Crystal	Space group	System	Functional	Remark	Result
VSb7As24Te48	Cm	-	r2SCAN+rVV10	the magnetic order is undecided	maximum on-site magnetic moment 2.13 Bohr magnetons; μ_0M_s 0.01 T; energetic preference for ferromagnetism over the lowest-lying alternative ordering 0.0 meV per magnetic atom
RhTaSi	Pnma	slab: large	RPBE	-	RPBE adsorption energy of OH -1.27 eV
V3O7	I4/mmm	-	r²SCAN	the magnetic order is undecided	maximum on-site magnetic moment 0.82 Bohr magnetons; μ_0M_s 0.10 T; magnitude of the spin polarisation of the Fermi-level density of states 89 %; energetic preference for ferromagnetism over the lowest-lying alternative ordering 1 meV per magnetic atom
SnHo2I2	R-3m	-	r2SCAN+rVV10	4f levels left out	computed energy band gap 0.09 eV
monoclinic WGd2O6	-	-	HSE06	-	computed direct gap E_g^dir 4.21 eV
Cu2GeTe3	Cc	-	HSE06	-	computed direct gap E_g^dir 0.31 eV; bandgap calculated with spin–orbit coupling (SOC) 0.00 eV
In4SbSe3	I4/mmm	neutral V_In center, indium chemical potential at its upper limit	r2SCAN+rVV10	-	defect formation energy 0.29 eV
BiSb2Te3	P-3m1	(0001) surface	r²SCAN	-	work function 4.52 eV
Bi2Au3Rb3	R-3m	-	r2SCAN+rVV10	with most of the surface rearranged	elongation of the Wulff shape 1; flatness of the Wulff construction 1.79; fractional area of the dominant set of symmetry-equivalent faces on the Wulff polyhedron 32 %; area-weighted mean surface energy from the Wulff construction 0.42 J m-2; nanoparticle formation energy (size 5 nm) -0.293 eV per atom; ECS sphericity 0.90
Mo8Eu4SrCs3O32	F222	-	HSE06	-	computed energy band gap 0.00 eV
orthorhombic InLiSe2	-	-	r2SCAN+rVV10	-	magnetic moment per atom 0.00 μB per atom
SnZnCu2Te2Se2	C2	(13-1) slab	r2SCAN+rVV10	-	surface energy 0.53 J m-2
Chevrel-phase Mo6BiSe8	-	-	r²SCAN	-	magnetic moment per atom 0.00 μB per atom
In4Ag8Sr	I4/mmm	(001) slab	r²SCAN	-	surface energy 0.67 J m-2
Au2Mg4Ca	P42/mnm	Cl_i center	r²SCAN	-	binding energy for single-Cl insertion 1.87 eV; excess volume of the cell with one added Cl atom over the pristine cell 16.5 Å³; total magnetic moment of the cell with one extra Cl atom relative to the pristine cell 0.00 Bohr magnetons
MgLi2SiSe4	Pmn21	(120) slab	r²SCAN	-	surface energy 0.29 J m-2